DFT results

Formula  Space group  Method  Remark  Highest zone-center phonon [cm-1]
BaCuSn3  I4mm  PBEsol  without LO-TO splitting  177
Zr4SiC2P  P-6m2  PET-OMat-S (machine-learned potential)  without LO-TO splitting  512
V2Ru3Ge2  R3m  PET-OMAD-S (machine-learned potential)  without LO-TO splitting  286
Ir2CoAl4  R-3m  SevenNet-l3i5 (machine-learned potential)  without LO-TO splitting  317
Fe4Pt2Pd3  C2/m  EAM (force field)  without LO-TO splitting  236
PdNi2Zn3  P4/mmm  SevenNet-l3i5 (machine-learned potential)  without LO-TO splitting  229
Au3Ag3Al2  P-62m  PBEsol  without LO-TO splitting  283
MgYCuP2  P3m1  PBEsol  without LO-TO splitting  377